Computed values

Q: What does RPBE give for ZrN in Fm-3m, #225 (hydrostatic tensile loading)?
A: The hydrostatic tensile stress (at 0.8% mean linear strain) is 5.37 GPa, the hydrostatic tensile stress (at 2% mean linear strain) is 12.4 GPa, the hydrostatic tensile stress (at 4% mean linear strain) is 21.5 GPa and the hydrostatic tensile stress (at 6% mean linear strain) is 28.2 GPa.